Computed values

r²SCANh predicts that Cu2FeAlO4 in R-3m, No. 166 has a ΔHf of -1.81 eV per atom.
HSE06 predicts that AgAuIn3AsTe4 in C2 has a calculated bandgap of 0.95 eV.